Computed values

## (101)-oriented C11b Ti$_2$Pd surface, 8.8 Å film
r2SCAN+SOC results
density of states within about 0.2 eV of the Fermi level: 1.006 states/eV per atom

## (010)-oriented BaRh$_2$In$_5$ surface (Immm, no. 71), 19.5 Å film
DFT (PBEsol) results
density of states within about 0.2 eV of the Fermi level: 0.538 states/eV per atom

## (100)-oriented YPd$_5$Al$_2$ surface (I4/mmm, no. 139), 6.1 Å film
hybrid DFT (HSE06) results
remark: doubtful
density of states within about 0.2 eV of the Fermi level: 0.244 states/eV per atom

## (10$\bar{1}$1)-oriented Nb$_6$Ru$_7$ surface (R$\bar{3}$m, no. 166), 13.1 Å film
DFT (PBEsol) results
density of states within about 0.2 eV of the Fermi level: 1.022 states/eV per atom

## GeSiC (I4$_1$md, no. 109)
DFT (PBEsol) results
density of states within about 0.2 eV of the Fermi level: 0.238 states/eV per atom

## (001)-oriented Ni$_4$Al surface (I4/m, no. 87), 5.3 Å film
HISS results
density of states within about 0.2 eV of the Fermi level: 0.315 states/eV per atom

## (100)-oriented Pt$_2$CuGa surface (I4/mmm, no. 139), 6.0 Å film
MS-PBEl results
density of states within about 0.2 eV of the Fermi level: 0.418 states/eV per atom

## (111)-oriented Se surface (Pm$\bar{3}$m, no. 221), 6.4 Å film
vdW-DF3-opt1 results
density of states within about 0.2 eV of the Fermi level: 0.793 states/eV per atom

## (010)-oriented Hf$_3$TaNb$_2$C$_6$ surface (C2/m, no. 12), 14.4 Å film
DFT (PBEsol) results
density of states within about 0.2 eV of the Fermi level: 0.325 states/eV per atom

## Zr$_2$VCN$_2$ (Imm2, no. 44)
AM05 results
density of states within about 0.2 eV of the Fermi level: 0.488 states/eV per atom

## 1T'-WTe2 (P21/m), sheet, 4 layers
optB88-vdW results
density of states within about 0.2 eV of the Fermi level: 0.187 states/eV per atom

## Sc2Co3Ga (P63/mmc), (10-10) surface, 8.6 Å film
DFT (PBEsol) results
density of states within about 0.2 eV of the Fermi level: 1.370 states/eV per atom
spin polarisation near the Fermi level: -40.18 %
largest spin moment on one atom: 0.840 μB

## (110)-oriented Ni$_4$Si surface (I4/m, no. 87), 7.7 Å film
HSEsol results
density of states within about 0.2 eV of the Fermi level: 0.466 states/eV per atom

## Pt5Ni4, (001) film, about 8 Å thick ({210} on the underlying cubic axes), with Au for the outermost Ni
DFT-LDA results
density of states within about 0.2 eV of the Fermi level: 1.494 states/eV per atom
spin polarisation near the Fermi level: -26.06 %
largest spin moment on one atom: 0.600 μB

## (100)-oriented Zr$_5$TiC$_6$ surface (C2/m, no. 12), 20.8 Å film
DFT (r2SCAN) results
density of states within about 0.2 eV of the Fermi level: 0.122 states/eV per atom

## W2RuNi, (100) film, about 8 Å thick ({110} on the underlying tetragonal axes), with Ir for the outermost Ni
vdW-DF-cx results
density of states within about 0.2 eV of the Fermi level: 1.016 states/eV per atom